Calculations on the CH2CH(CH)O* + O* → CHCH(CH)O* + OH* step on the (100) surface of Rh with harmonic transition-state theory on RPBE//rev-vdW-DF2 yield a log10 of the forward rate constant in s⁻¹ at 200 °C, per site at unit coverages of 1.8, a log10 of the forward rate constant in s⁻¹ at 300 °C, per site at unit coverages of 3.7, a log10 of the forward rate constant in s⁻¹ at 400 °C, per site at unit coverages of 5.0 and a log10 of the reverse reaction rate per site in s⁻¹ at unit coverages and 300 °C of 4.1.
Calculations on the reaction of adsorbed NH3 with adsorbed O to form adsorbed NH2 and adsorbed OH on the Al-terminated (100) facet of NiAl with harmonic transition-state theory on r2SCAN+rVV10//rev-vdW-DF2 (remark: the same calculation in rev-vdW-DF2 missed its lab check on barriers; a lower minimum lies just before the saddle) yield a log10 of the forward rate constant in s⁻¹ at 200 °C, per site at unit coverages of 13.0, a log10 of the forward rate constant in s⁻¹ at 300 °C, per site at unit coverages of 13.1 and a log10 of the forward rate constant in s⁻¹ at 400 °C, per site at unit coverages of 13.0.
Calculations on the reaction Ru(PhEt)(chd)* → Ru(cyclo[CH2CHCHCHCHCH])(PhEt)* + H* on Ru(10-15) precovered with 1.2 PhEt per nm² (1.69 nm² cell, PhEt: ethylbenzene, chd: 1,3-cyclohexadiene) with harmonic transition-state theory on optB88-vdW//rev-vdW-DF2 (remark: the same calculation in rev-vdW-DF2 missed its lab check on clean surfaces' barriers; an adsorbate's ring lies on the surface, and has nearly left its metal; may be too fast, as any rise to the separated fragments isn't counted) yield a log10 k_fwd (s⁻¹) at 200 °C of 9.2, a log10 k_fwd (s⁻¹) at 300 °C of 9.9 and a log10 k_fwd (s⁻¹) at 400 °C of 10.4.
Calculations on the SiH3SiH2SiH2–H bond-breaking step Si3H8* → SiH3SiH2SiH2* + H* on Si-terminated t-MoSi2(112) with 4.0 PF3 nm⁻² preadsorbed (A = 1.24 nm²) with harmonic transition-state theory on r2SCAN+rVV10//rev-vdW-DF2 (remark: the same calculation in rev-vdW-DF2 missed its lab check on clean surfaces' barriers; the surface itself rearranges; the layer rearranges into a lower form than its reference; an adsorbed state may be short-lived; the layer has a lower arrangement that the search missed; counts from the reactant's rearranged layer; the top may be too high, as its layer is in a higher form than the reactant's; the search may have missed a lower arrangement of the layer) yield a log10 k_fwd (s⁻¹) at 200 °C of 8.3, a log10 k_fwd (s⁻¹) at 300 °C of 8.9 and a log10 k_fwd (s⁻¹) at 400 °C of 9.4.
Calculations on the reaction Mo(CH2CHCH2)Cp(CO)2* → Mo(CH2CHCH2)Cp(CO)* + CO* on Mo(110) precovered with 9.1 CO per nm² (A = 1.75 nm²) with harmonic transition-state theory on r2SCAN+rVV10//rev-vdW-DF2 (remark: the same calculation in rev-vdW-DF2 missed its lab check on clean surfaces' barriers; may be too fast, as any rise to the separated fragments isn't counted) yield a log10 k_fwd (s⁻¹) at 200 °C of -1.6, a log10 k_fwd (s⁻¹) at 300 °C of 1.1 and a log10 k_fwd (s⁻¹) at 400 °C of 3.0.
With harmonic transition-state theory on rev-vdW-DF2, we obtain for the reaction Ru(chd)(CO)3* → Ru(chd)(CO)2* + CO* on Al-terminated RuAl(100) precovered with 6.2 CH3 per nm² (1.61 nm² cell, chd: 1,3-cyclohexadiene) (remark: this method missed its lab check on clean surfaces' barriers; may be too fast, as any rise to the separated fragments isn't counted) a log10 k_fwd (s⁻¹) at 200 °C of -7.3, a log10 k_fwd (s⁻¹) at 300 °C of -4.3, a log10 k_fwd (s⁻¹) at 400 °C of -2.2 and a log10 of the reactive sticking probability at 300 °C, assuming no blocking by the layer of -17.4.
With harmonic transition-state theory on optB88-vdW//rev-vdW-DF2, we obtain for the reaction Al(CH3CH(CH2)CH3)2Cl* → Al(CH3CH(CH2)CH3)2* + Cl* on Al-terminated D023-ZrAl3(110) (remark: the same calculation in rev-vdW-DF2 missed its lab check on barriers) a log10 k_fwd (s⁻¹) at 200 °C of 11.5, a log10 k_fwd (s⁻¹) at 300 °C of 11.7, a log10 k_fwd (s⁻¹) at 400 °C of 11.9, a log10 of the reverse reaction rate per site in s⁻¹ at unit coverages and 300 °C of 10.4 and a log10 of the reactive sticking probability at 300 °C of 0.0.
With harmonic transition-state theory on RPBE//rev-vdW-DF2, we obtain for the reaction Al(CH3CH(CH2)CH3)3* → Al(CH3CH(CH2)CH3)2* + CH3CH(CH2)CH3* on Al-terminated θ-CuAl2(001) precovered with 1.6 dmap per nm² (1.83 nm² cell, dmap: 1-dimethylamino-2-propoxide) (remark: the layer rearranges into a higher form than its reference, and a lower one may exist; an adsorbed state may be short-lived; it may split as it lands; the surface itself rearranges; may be too fast, as any rise to the separated fragments isn't counted; the reactant is unbound in this method, so this means little) a log10 k_fwd (s⁻¹) at 200 °C of 3.2, a log10 k_fwd (s⁻¹) at 300 °C of 4.7 and a log10 k_fwd (s⁻¹) at 400 °C of 5.7.
With harmonic transition-state theory on optB88-vdW//rev-vdW-DF2, we obtain for cyclo[C(CH)CCCHCH(O)]* + O* → cyclo[C(CH)CCCCH(O)]* + OH* on Ir(100) (remark: the same calculation in rev-vdW-DF2 missed its lab check on barriers) a log10 of the forward rate constant in s⁻¹ at 200 °C, per site at unit coverages of -2.7, a log10 of the forward rate constant in s⁻¹ at 300 °C, per site at unit coverages of 0.0, a log10 of the forward rate constant in s⁻¹ at 400 °C, per site at unit coverages of 1.9 and a log10 of the reverse reaction rate per site in s⁻¹ at unit coverages and 300 °C of 4.0.
With harmonic transition-state theory on RPBE//rev-vdW-DF2, we obtain for the surface reaction Al(C2H5)Cl* → Al(C2H5)* + Cl* over η2-CuAl(001) (Al/Cu termination, b < c < a setting) a log10 k_fwd (s⁻¹) at 200 °C of 7.4, a log10 k_fwd (s⁻¹) at 300 °C of 8.3, a log10 k_fwd (s⁻¹) at 400 °C of 8.9 and a log10 of the reverse reaction rate per site in s⁻¹ at unit coverages and 300 °C of 7.3.
Calculations on the HCl* → Cl* + H* step on Si-terminated IrSi(011) (axis convention b < a < c) carrying a preadsorbed phosphorus density of 10.2 per nm² (A = 1.57 nm²) with harmonic transition-state theory on RPBE//rev-vdW-DF2 (remark: the surface itself rearranges) yield a log10 k_fwd (s⁻¹) at 200 °C of 5.4, a log10 k_fwd (s⁻¹) at 300 °C of 6.6, a log10 k_fwd (s⁻¹) at 400 °C of 7.4 and a log10 of the reactive sticking probability at 300 °C of -8.4.
With harmonic transition-state theory on rev-vdW-DF2, we obtain for the reaction Ni(dmap)* → Ni* + dmap* on Al-terminated Ni2Al3(10-11) (dmap: 1-dimethylamino-2-propoxide) (remark: this method missed its lab check on barriers; an earlier saddle may be higher) a log10 k_fwd (s⁻¹) at 200 °C of 4.0, a log10 k_fwd (s⁻¹) at 300 °C of 5.5, a log10 k_fwd (s⁻¹) at 400 °C of 6.5 and a log10 of the reverse reaction rate per site in s⁻¹ at unit coverages and 300 °C of 7.5.
Calculations on the reaction Si(CH3)(OC(CH3)(CHC(CH3)(O)))* → acac* + SiCH3* on Pt(111) (acac: acetylacetonate) with harmonic transition-state theory on rev-vdW-DF2 (remark: this method missed its lab check on barriers) yield a log10 k_fwd (s⁻¹) at 200 °C of 3.6, a log10 k_fwd (s⁻¹) at 300 °C of 5.4, a log10 k_fwd (s⁻¹) at 400 °C of 6.7 and a log10 of the reverse reaction rate per site in s⁻¹ at unit coverages and 300 °C of 10.4.